compound	space group	case	functional	remark	defect formation energy [eV]
monoclinic Bi₄Ba₃Li₄	C2/m	Baᵢ×, 33-atom host supercell, chemical potentials taken from the elemental phases	r2SCAN+SOC	doubtful: it includes the strain energy of another functional's geometry	0.84
hexagonal Sc₂AsTe	P6₃/mmc	V_Sc×, 32-atom host supercell, chemical potentials taken from the elemental phases	BEEF-vdW	doubtful: it includes the strain energy of another functional's geometry	2.21
tetragonal MnSe	I-4m2	Seᵢ×, Se-rich limit, 32-atom supercell	DFT (PBEsol)	-	0.72
tetragonal WO₃	P-42₁m	V_W×, W-rich limit, 32-atom supercell	DFT (LDA)	doubtful: it includes the strain energy of another functional's geometry	13.78
monoclinic GaY₄TeSe₂	P2/m	Ga_Se× (site 2 of 2), 32-atom host supercell, chemical potentials taken from the elemental phases	SevenNet-l3i5 (machine-learned potential)	-	2.60
trigonal AlWC₂	P3m1	Al_C× (next to 1 Al and 3 W), 36-atom host supercell, chemical potentials taken from the elemental phases	DFT (PBEsol)	-	2.28
Sc3Pt2Au	P4/mmm	neutral Pt-on-Au antisite, 24-atom cell, from the pure elements	DFT (r2SCAN)	-	-0.76
monoclinic GaIn₂NaI₄	P2/m	V_I× (next to 1 Ga, 3 In and 2 Na), 32-atom host supercell, chemical potentials taken from the elemental phases	PET-OMat-S (machine-learned potential)	-	2.23
La5Pd2Au	I4/mcm	neutral Au-on-La antisite (14-fold site), 32-atom cell, from the pure elements	vdW-DF-cx	doubtful: it includes the strain energy of another functional's geometry	-0.64
trigonal Nb₅HfC₃N₃	P3m1	C_N× (site 2 of 3), 48-atom host supercell, chemical potentials taken from the elemental phases	DFT (PBEsol)	-	1.44
Ge	P42/mnm	neutral Ge vacancy (site 1 of 2), 48-atom cell, from the pure elements	DFT (r2SCAN)	doubtful	3.53
CdZnO2	I-42d	neutral Zn vacancy, 32-atom cell, from the pure elements	DFT (r2SCAN)	-	6.41